HSE06 predicts that orthorhombic AuBr2K2Rb in #44 has a shear modulus (Hill average) of 6.59 GPa, a Young's modulus (Hill average) of 16.75 GPa, an energy of mixing from Rb3AuBr2 and K3AuBr2 in the Immm structure of 3.316 meV/atom, a Poisson's ratio (Hill average) of 0.271, a longitudinal speed of sound in a polycrystal of 2.409 km/s and a transverse speed of sound in a polycrystal of 1.351 km/s.
PET-MAD-S 1.6 (machine-learned potential) gives tetragonal AlRh2W in #123 a shear modulus (Hill average) of 118.3 GPa, a Young's modulus (Hill average) of 300.0 GPa, an elastic constant C11 of 416.0 GPa, an elastic constant C12 of 93.34 GPa, an elastic constant C13 of 154.6 GPa and an elastic constant C33 of 302.4 GPa.
SevenNet-0 (machine-learned potential) predicts that rhombohedral AgBi6In12 in #148 (remark: doubtful: it relaxed to a cell whose proportions differ from the given one's by over 8%) has a shear modulus (Hill average) of 2.25 GPa, a Young's modulus (Hill average) of 6.60 GPa, an elastic constant C11 of 36.49 GPa, an elastic constant C12 of 33.33 GPa, an elastic constant C13 of 29.90 GPa and an elastic constant C33 of 37.27 GPa.
SevenNet-0 (machine-learned potential) gives tetragonal P4SY5 in #87 a shear modulus (Hill average) of 45.41 GPa, a Young's modulus (Hill average) of 116.5 GPa, an elastic constant C11 of 171.0 GPa, an elastic constant C12 of 54.85 GPa, an elastic constant C13 of 41.74 GPa and an elastic constant C33 of 185.7 GPa.